Calculated properties

Formula	Symmetry	Functional	Remark	Result
ordered Mg₀.₅Zn₀.₅I	P6₃/mmc, #194	r2SCAN	-	mean electron effective mass 0.47 m_e
Lu₂YAlO₆	R-3, #148	r2SCAN	-	volume 12.3 Å³/atom
CaLaAsTe	R3m, #160	PET-OMAD-S (machine-learned potential)	without LO-TO splitting	highest zone-center phonon frequency 192 cm-1
Mg₄TaNbN₆	Cm, #8	PET-MAD-S 1.6 (machine-learned potential)	-	shear modulus (Hill average) 51.39 GPa; Young's modulus (Hill average) 134.6 GPa; highest zone-centre vibration of the computed cell 812.4 cm⁻¹; Poisson's ratio (Hill average) 0.310; longitudinal speed of sound in a polycrystal 6.260 km/s; transverse speed of sound in a polycrystal 3.287 km/s